TS1 (VO(OH)2-OVO(OH)2 + HCl, V–O cleavage, V2O5 cluster model, aq.), 3 further explicit waters, etchant at 1 mol/L, its parts already together, a path on which the metal first binds the new group; at this point: V-Cl forms / ωB97M-V/SMD//B3LYP-D4 / V-O Wiberg bond order (bond to the leaving group): 0.78 / intrinsic atomic orbital charge on the central V: 1.47 e / intrinsic atomic orbital charge on the leaving O: -0.73 e / V-Cl Wiberg bond order (forming bond): 0.22